{"compound": "In3GaSb4", "space_group": "P3m1", "system": "+1.5% biaxial strain in the (0001) plane", "method": "PBEsol", "relative change in the (0001) interplanar spacing [%]": -0.738}
{"compound": "InGaAl2Sb4", "space_group": "P3m1", "system": "-1% biaxial strain in the (0001) plane", "method": "PBEsol", "relative change in the (0001) interplanar spacing [%]": 0.469}
{"compound": "CdZn2S3", "space_group": "P3m1", "system": "+1.6% biaxial strain in the (0001) plane", "method": "PBEsol", "relative change in the (0001) interplanar spacing [%]": -1.122}
{"compound": "Hf2W2AlC3", "space_group": "P-3m1", "system": "-1.5% biaxial strain in the (0001) plane", "method": "r²SCAN", "relative change in the (0001) interplanar spacing [%]": 0.976}
{"compound": "Nb5MoN6", "space_group": "P-6m2", "system": "-1.6% biaxial strain in the (0001) plane", "method": "PBEsol", "relative change in the (0001) interplanar spacing [%]": 0.765}
{"compound": "InGa3Se3S", "space_group": "P3m1", "system": "-0.8% biaxial strain in the (0001) plane", "method": "PBE+D3(BJ)", "relative change in the (0001) interplanar spacing [%]": 0.537}
{"compound": "HfZr2Ti2N5", "space_group": "R3m", "system": "-1.5% biaxial strain in the (0001) plane", "method": "PBEsol", "relative change in the (0001) interplanar spacing [%]": 1.183}
{"compound": "KLiTa2O6", "space_group": "R3", "system": "-1.5% biaxial strain in the (0001) plane", "method": "PBEsol", "relative change in the (0001) interplanar spacing [%]": 0.569}
{"compound": "MgHgS2", "space_group": "R3m", "system": "-1.2% biaxial strain in the (0001) plane", "method": "PBEsol", "relative change in the (0001) interplanar spacing [%]": 1.149}
{"compound": "Mo3IrCuAl3", "space_group": "P3m1", "system": "-2% biaxial strain in the (0001) plane", "method": "PBEsol", "relative change in the (0001) interplanar spacing [%]": 1.397}
{"compound": "In4PAs2Sb", "space_group": "R3m", "system": "+3% biaxial strain in the (0001) plane", "method": "PBEsol", "relative change in the (0001) interplanar spacing [%]": -1.855}
{"compound": "Cs2LiInCl6", "space_group": "R-3m", "system": "+0.8% biaxial strain in the (0001) plane", "method": "r²SCAN", "relative change in the (0001) interplanar spacing [%]": -0.437}